PbSn₃Rh₂ (No. 42) | rev-vdW-DF2 (remark: doubtful: it includes the strain energy of another functional's geometry) | energy relative to the composition-weighted average of RhSn₂ and RhPb₂ in their I4/mcm forms 8.554 meV/atom